HSE06 hybrid DFT predicts that CaZnLaAg (P4mm) (remark: without LO-TO splitting) has a top optical phonon of 160 cm-1.